DFT results

In4NP2Bi (Pmm2, #25) by HSE -> shear modulus (VRH average) 22.84 GPa, Hill-averaged Young's modulus 61.41 GPa, ν_VRH 0.344, polycrystalline longitudinal elastic wave velocity vl 3.970 km/s, polycrystalline transverse sound velocity 1.934 km/s, Debye temperature (elastic) 220.4 K